DFT-r2SCAN gives Be4CdS2Se3 in No. 44 an energy of formation of -0.95 eV per atom.